Calculated properties

hexagonal Sc<sub>3</sub>Ir<sub>2</sub>In<sub>3</sub> (P-62m), (10-10) slab, 19.2 Å film / r²SCAN+D3(BJ)-ATM+SOC / work function 3.53 eV
stishovite (SiO<sub>2</sub>) (P4<sub>2</sub>/mnm), Re at the Si position (Re<sub>Si</sub>), 1 in 16 / r²SCAN+D3(BJ) / net spin moment of the cell 1 μB / largest spin moment on one atom 0.530 μB
orthorhombic ScOBr (Pmmn), ultrathin sheet, 3 layers / SCAN+rVV10 / ionization potential 7.62 eV
monoclinic NdP<sub>5</sub> (P2<sub>1</sub>/m), (001) slab, 5.2 Å film / GGA-PBEsol / spin polarisation near the Fermi level 77.54 % / largest spin moment on one atom 3.128 μB
triclinic Sc<sub>3</sub>S<sub>4</sub> (P-1), O at the S position (O<sub>S</sub>) (5-fold site), 1 in 16 / HSE (remark: doubtful: this method may have relaxed the cell to another structure than the given one) / substitution energy -1.05 eV
hexagonal Pu<sub>2</sub>Ir<sub>3</sub>Rh<sub>3</sub>B<sub>4</sub> (P6/mmm) / PBEsol+SOC / density of states within about 0.4 eV of the Fermi level 0.853 states/eV per atom / largest spin moment on one atom 4.792 μB / largest orbital moment on one atom, in size 3.039 μB
hexagonal ScInAl (P-6m2), neutral Al monovacancy (V<sub>Al</sub>), 36-atom cell, from the pure elements / HSE (remark: doubtful: it includes the strain energy of another functional's geometry) / formation energy 0.38 eV
monoclinic Mg<sub>2</sub>RuIrZn<sub>2</sub> (Pm) / SOGGA / density of states within about 0.4 eV of the Fermi level 0.568 states/eV per atom / spin polarisation near the Fermi level -9.82 % / largest spin moment on one atom 0.480 μB